RPBE run on B substituting for Si at the Σ3 (112)[1-10] symmetric tilt grain boundary in fluorite CoSi2, 0.96 solute atoms per nm² (remark: not checked against measurements) finished: E_seg at the most stable site vs. the same site type in bulk CoSi2 (negative if bound) = -0.73 eV